DFT results

* tantalum mononitride (P-6m2), brittle cleavage along a (10-10) sheet of Si solutes occupying N lattice sites, WC-type structure, 2.95 Si per nm² or 1 per 4 primitive cells of the plane, neutral cell, cut between atomic planes 1.70 Å apart, with N outermost on one side and Ta on the other, with Si on the relaxed surface after cleaving: r²SCAN (remark: r2SCAN probably overstates the clean faces' magnetism; the clean faces are a reconstruction, which may need heat to form) electron work function (of the face with Si, on the side cut with Ta outermost) 4.8 eV
* cobalt metal(30-34) slab (P6_3/mmc), unreconstructed, terrace ending in a close pair of planes, vicinal to (10-11), second lowest-energy edge termination in PBEsol, whose least coordinated atom is Co with 7 neighbours: GGA-PBEsol (remark: not checked against measurements) electron work function 4.8 eV; vs expt.: Co (phase not stated): work function = 5 eV (clean surface in vacuum)